First-principles data

r²SCAN run on Y10CdAg (space group I4/mmm) finished: formation energy = -0.1 eV/atom
PBEsol run on chalcopyrite CdGeAs2 (space group I-42d) finished: formation energy = -0.1 eV/atom; vs experiment: formation enthalpy -64.8 kJ/mol
r2SCAN+D3(BJ) run on Mo2Re2S5TeSe2 (space group Pm) finished: formation energy = -0.6 eV/atom
mBEEF run on YAlN2 (space group Pna21) (remark: doubtful: it includes the strain energy of another functional's geometry) finished: formation energy = -1.6 eV/atom
MACE-MPA-0 (machine-learned potential) run on fergusonite gadolinium tantalate (space group C2/c) finished: formation energy = -3.4 eV/atom
MACE-MPA-0 (machine-learned potential) run on Zr6C5O (space group C2/m) finished: formation energy = -1.2 eV/atom
SevenNet-0 (machine-learned potential) run on Zr5NiPt2 (space group P-4m2) finished: formation energy = -0.5 eV/atom
HSE06 run on KHO (space group P21/c) finished: formation energy = -1.3 eV/atom; vs experiment: KHO (P21/m): formation enthalpy -424.8 kJ/mol (298 K)